When monoclinic Mg2Cd2ZnHgTe6 in C2 (+0.5% biaxial strain parallel to (100)) is calculated with r²SCAN, the longest Cd bond length in the first coordination shell is 2.841 Å and the out-of-plane strain ε⊥ for the (100) orientation is -0.653 %. We ran r²SCAN on ScInN2 in P4/mmm (+2.4% uniaxial strain along [110]) and found that its strain energy per atom is 5.244 meV per atom and its uniaxial normal stress (compression negative) is 5.607 GPa. We ran LDA on tetragonal ordered Sn0.25Ge0.125Si0.625 in P-42m and found that its mh* (harmonic average over directions) is 0.163 m0, its Voigt–Reuss–Hill shear modulus is 51.19 GPa, its E_Hill is 125.7 GPa, its C11 is 127.5 GPa, its C12 is 51.06 GPa and its C13 is 51.39 GPa. When L10 NiCu in P4/mmm (+4.5% biaxial strain in the (100) plane, other dimensions held) is calculated with LDA (remark: without LO-TO splitting), the highest phonon wavenumber at q = 0 (without LO–TO splitting) is 238 cm^-1.